First-principles data

Bi-doped Cu Σ5 (210)[001] symmetric tilt grain boundary (fcc), solute swapped for a Cu atom 1.1 Å from the plane of the boundary, one per 0.86 nm² of boundary area | DFT-r2SCAN (remark: this method missed its lab check) | ΔE_seg (bulk Cu substitutional reference, negative = exothermic segregation): -0.79 eV